r2SCAN+rVV10 run on orthorhombic RhSr4 (Cmce, #64) finished: colour CIELAB (L*) = 77, colour CIELAB (a*) = 1, colour CIELAB (b*) = 5, colour CIELAB (C*) = 5
r²SCAN run on monoclinic As4Hf2Pd4Zr (Pm, #6) finished: states at Fermi level with spin-orbit coupling = 0.09 per eV per atom
r²SCAN run on tetragonal BiPd3Sn4Sr2 (P-4m2, #115) finished: states at the Fermi level per eV per atom of its element (Sr 4d) = 0.32, states at the Fermi level per eV per atom of its element (Pd 4d) = 0.20, states at the Fermi level per eV per atom of its element (Sn 5s) = 0.062, states at the Fermi level per eV per atom of its element (Sn 5p) = 0.41, states at the Fermi level per eV per atom of its element (Bi 6s) = 0.064, states at the Fermi level per eV per atom of its element (Bi 6p) = 0.21
r²SCAN run on rhombohedral O6SbSr2Y (R-3, #148), 121Sb Mössbauer spectrum finished: isomer shift against InSb (Sb) = 8.49 mm/s, quadrupole coupling (Sb) = -0.16 mm/s, field gradient Vzz (Sb) = 0.36 ×10²¹ V/m², field gradient's asymmetry (Sb) = 0.00
r²SCAN run on La2YPdPt2Sn3 (Amm2) finished: field gradient Vzz (La) = 4.63 ×10²¹ V/m², field gradient's asymmetry (La) = 0.72, quadrupole coupling size (La) = 23.1 MHz, highest NQR line (La) = 4.67 MHz, field gradient Vzz (Y) = 3.11 ×10²¹ V/m², field gradient's asymmetry (Y) = 0.11
HSE run on monoclinic AlMn3O6 (C2/m, #12) finished: computed gap of one spin = 2.79 eV
r²SCAN run on rhombohedral NiRh3Sc2 (R-3m, #166) finished: interband ε2 (0.5 eV) = 97, interband ε2 (0.75 eV) = 73, interband ε2 (1 eV) = 53, interband ε2 (1.25 eV) = 45, interband ε2 (1.5 eV) = 38, interband ε2 (2 eV) = 34
r2SCAN+U run on orthorhombic CrO (chromium(II) oxide) (Cccm, #66) finished: nearest neighbours (Cr–O) = 2.00 Å
r²SCAN run on tetragonal Ge3Sc5 (I4/mcm, #140) finished: nearest neighbours (Sc–Ge) = 2.73 Å
r²SCAN run on Ba2Au4AlGe3 (P-4m2) finished: electrons per atom (filled shells, Ba 5p) = 6.0, band centre from the Fermi level (filled shells, Ba 5p) = -13.35 eV, electrons per atom (filled shells, Au 5d) = 9.6, band centre from the Fermi level (filled shells, Au 5d) = -4.98 eV, electrons per atom (filled shells, Al 3p) = 2.3, band centre from the Fermi level (filled shells, Al 3p) = -3.17 eV
r2SCAN+rVV10 run on trigonal CsI6PbPu (P312, #149) finished: distance to the next valence band of its spin = 0.15 eV, distance to the valence top of the other spin = 0.75 eV
r2SCAN+rVV10 shifted to the HSE06 gap run on monoclinic Ag2Ba3S4 (C2/m, #12) finished: refractive index at 589 nm (at 19° from c) = 2.49, refractive index at 589 nm (along b) = 2.52, refractive index at 589 nm (at 15° from a) = 2.56